Task: estimate the HSE12s result for the trigonal V-Ru compound V2Ru (10-10) surface [P-3m1, trigonal] (slab thickness = 10.7 Å).
Answer: vacuum work function 3.97 eV